Zr3ScFeCo3 (C2/c); PBEsol+DMFT; long-time d-shell moment in the paramagnet (maximum over sites): 0.584 μB; largest equal-time local magnetic moment of any d shell: 1.752 μB; quasi-particle mass in units of the bare band mass: 1.813
MgAl2O4 spinel (Fd-3m), Ti substituting for Mg, 1 in 8; PBEsol+DMFT; long-time d-shell moment in the paramagnet (maximum over sites): 1.948 μB; largest equal-time local magnetic moment of any d shell: 2.046 μB
BiRuF6 (R-3); PBEsol+DMFT; long-time d-shell moment in the paramagnet (maximum over sites): 1.242 μB; largest equal-time local magnetic moment of any d shell: 1.456 μB
Ba2LaRuO6 (P-1); PBEsol+DMFT (remark: not the ground state); long-time d-shell moment in the paramagnet (maximum over sites): 2.399 μB; largest equal-time local magnetic moment of any d shell: 2.710 μB